Calculated properties

With r²SCAN, we obtain for NbFeSr2O6 (P21/c, no. 14) (remark: not the ground state; doubtful) a hole mass (harmonic mean over directions) of 0.693 m_e.